{"compound": "elementary step MoF6(ads) + H(ads) → MoF5(ads) + HF(ads) on tetragonal MoSi2(112) with Si termination", "method": "RPBE//rev-vdW-DF2", "remark": "this method puts whole depositions too far uphill", "ΔE_rxn (species adsorbed separately) [eV]": 1.04}